The (100) surface of Ti3InN [C2/m] (8.9 Å film) was studied in r²SCAN+SOC, where its electronic DOS in a window of about ±0.2 eV centered on the Fermi energy equals 0.890 states/eV per atom.
Within DFT (PBEsol), the neutral point defect Cu_Pt (next to 4 Cu and 8 Pt) in intermetallic Pt3Cu2 [P4/m] (30-atom cell, Pt-rich growth conditions) is found to have a ΔEf of 0.02 eV.
Within r²SCAN+D3(BJ)-ATM, a neutral B interstitial in Mg2Ga [R32] (24-atom cell) is found to have an electronic DOS in a window of about ±0.4 eV centered on the Fermi energy of 0.350 states/eV per atom.
Within hybrid DFT (HSE06), cesium silver gold fluoride (Cs2AgAuF6) [I4/mmm] is found to have a heat of formation of -1.87 eV atom⁻¹.
The point defect O_N (next to 2 Al, 1 In, 1 Sc and 2 Y) in AlInN4ScY [Cm] (on 1 of 16 sublattice sites) was studied in DFT (LDA) (remark: doubtful: it includes the strain energy of another functional's geometry), where its ΔE_sub equals -2.22 eV.
The (010) surface plane of Cd3Hg2Se2Te3 [Cm] (9.0 Å slab) was studied in SCAN+rVV10, where its electron affinity equals 4.33 eV.
The (11-20) surface plane of intermetallic MgZnIn [P-6m2] (6.9 Å slab) was studied in hybrid DFT (HSE06), where its work function equals 4.05 eV.
Within DFT (r2SCAN), the neutral point defect H_i in intermetallic Sc6ZnBi2 [P-62m] (27 atoms/cell) is found to have an electronic DOS in a window of about ±0.4 eV centered on the Fermi energy of 1.087 states/eV per atom.
HfNb2Te6 [C2/m] was studied in rev-vdW-DF2, where its calculated energy gap equals 0.00 eV.
Within r²SCAN-L, the point defect Li_Ga in indium gallium zinc oxide (InGaZnO4) [R3m] (on 1 of 7 sublattice sites) is found to have a calculated widest band gap in the vicinity of the Fermi level of 1.622 eV and a calculated energy separation between the highest filled and lowest empty states of 0.000 eV. When undoped InGaZnO4 (phase not stated) is measured, the band gap is 3.4 eV.
Within HSE06+D3, a sheet of Cl2PtS2 [C2/m] (2-layer slab) is found to have an electron affinity of 6.00 eV.
Within HISS, a sheet of Pd2S3Se [Pc] (2-layer slab) is found to have a calculated direct gap Eg,dir of 2.401 eV.
Within DFT (PBEsol), a (11-20) film of rubidium beryllium phosphide (Rb4BeP2) (thickness t ≈ 9 Å (ordered-cell indices), Sn substitution at the outermost Be sites) is found to have an average nearest-neighbor distance ⟨dNN⟩ of 2.875 Å, a thickness d from the bottommost to the topmost atom of 7.988 Å and a substituent–host nearest-neighbor distance in the film of 2.510 Å.
The (001) surface plane of intermetallic FePt2Ni6 [C2/m] (14.4 Å slab) was studied in DFT (r2SCAN), where its surface energy per unit area equals 2.31 J/m2.
The point defect Ag_Mg (site 2 of 2) in intermetallic Ba5CaMg4 [P4/mmm] (on 1 of 16 sublattice sites) was studied in DFT (PBEsol), where its ΔE_sub equals -0.13 eV.
The point defect Re_Nb in cubic perovskite BaNbO3 [Pm-3m] (on 1 of 8 sublattice sites) was studied in DFT (r2SCAN) (remark: doubtful), where its ΔE_sub equals 3.75 eV.